DFT results

| crystal | space group | method | remark | result |
|---|---|---|---|---|
| In<sub>2</sub>Zn<sub>5</sub>Te<sub>8</sub> | I-4m2 | r2SCAN+rVV10 | - | ΔE<sub>f</sub> -0.5 eV atom⁻¹ |
| TaCeSr<sub>2</sub>O<sub>6</sub> | C2/m | r2SCAN+U | - | bulk modulus K 137 GPa |
| V<sub>2</sub>MgO<sub>2</sub>F<sub>6</sub> | P1 | r2SCAN+U | the magnetic order is undecided | magnetic moment 0.2 μB/atom |
| Nb<sub>2</sub>CuCS<sub>2</sub> | P3m1 | DFT-r2SCAN | - | shear modulus G 77 GPa; modulus of elasticity in tension 199 GPa |
| Co<sub>7</sub>Mo<sub>6</sub> | R-3m | r2SCAN with spin-orbit coupling in second variation | - | r2SCAN orbital moment on the atom with the largest magnetic moment 0.071 μ_B |
| (10-11) Co<sub>17</sub>Hf<sub>2</sub> surface | R-3m | DFT-r2SCAN | - | specific surface energy 2.4 J/m² |
| ordered Hf<sub>0.5</sub>Ti<sub>0.5</sub>Ru | P4/mmm | the RPA on formation and cohesion (on r2SCAN's orbitals) | - | RPA cohesive energy 6.80 eV atom⁻¹ |
| Ge<sub>3</sub>P<sub>4</sub> | P-43m | DFT-r2SCAN | - | shear modulus G 48 GPa; modulus of elasticity in tension 116 GPa |